## Pca2₁ HfO₂ with 18.8% Ti on the cation sites, stress-free, one quasi-random Hf26Ti6O64 cell, uniform polarization reversal through the tetragonal structure
r2SCAN+rVV10 results
remark: not checked against measurements; the tetragonal structure is distorted
polarization switching barrier: 61.5 meV per formula unit
energy of the switched state relative to the initial state, with the dopant sites unchanged: -1.7 meV per formula unit
spontaneous polarisation along c, taken as half the switched charge: 53.4 μC cm⁻²

## Pca2_1 HfO₂ with 12.5 cat.% Y filling consecutive cation layers one by one along the a axis and compensating V_O on 3.12% of O sites, stress-free, Hf28Y4O62 cell, uniform polarization reversal with oxygen crossing the cation planes, through Pbcm
r2SCAN+rVV10 results
remark: not checked against measurements
polarization switching barrier: 172.4 meV per formula unit
energy of the switched state relative to the initial state, with the dopant sites unchanged: 38.8 meV per formula unit
spontaneous polarisation along c, taken as half the switched charge: 68.1 μC cm⁻²

## polar orthorhombic (Pca21) ZrO₂ with Sr on 3.12% of the cation sites and compensating vacancies on 1.56% of the O sites, (111) film at +2% biaxial strain, one quasi-random Zr31SrO63 cell, lowest unconstrained path found for polarization reversal in 32 formula units
r²SCAN results
remark: not checked against measurements
polarization switching barrier: 23.6 meV per formula unit

## wurtzite Ga0.75Sc0.25N with Lu on 8.33% of the cation sites, stress-free, one quasi-random Ga32Sc12Lu4N48 cell, uniform polarization reversal through the layered hexagonal structure
r2SCAN+rVV10 results
remark: not checked against measurements
polarization switching barrier: 213.7 meV per formula unit
energy of the switched state relative to the initial state, with the dopant sites unchanged: 7.9 meV per formula unit
spontaneous polarisation along c, taken as half the switched charge: 114.5 μC cm⁻²

## wurtzite AlN alloyed with Sc at 41.7% of the cation sites, (0001) film at -2% biaxial strain, one quasi-random Al28Sc20N48 cell, lowest unconstrained path found for polarization reversal in 48 formula units
PBEsol results
remark: not checked against measurements
polarization switching barrier: 62.1 meV per formula unit

## wurtzite GaN alloyed with Sc at 20.8% of the cation sites, stress-free, one quasi-random Ga38Sc10N48 cell, lowest unconstrained path found for polarization reversal in 48 formula units
PBEsol results
remark: not checked against measurements
polarization switching barrier: 91.6 meV per formula unit

## polar orthorhombic Hf₀.₅Zr₀.₅O₂ (space group Pca2_1) with 3.12% of the cations replaced by Gd and 1.56% of the anions replaced by F, stress-free, one quasi-random Zr16Hf15GdO63F cell, uniform polarization reversal through the tetragonal structure
HSE06 on r2SCAN+rVV10 geometries results
remark: not checked against measurements
polarization switching barrier: 56.5 meV per formula unit

## polar orthorhombic HfO₂ containing Si on 3.12% of cation sites and uncompensated V_O on 1.56% of O sites, stress-free, one quasi-random Hf31SiO63 cell, uniform polarization reversal with the polar and spacer layers swapping roles
HSE06 on r2SCAN+rVV10 geometries results
remark: not checked against measurements; may be too low, as this method's own top may lie elsewhere; another path to the same state is lower
polarization switching barrier: 50.6 meV per formula unit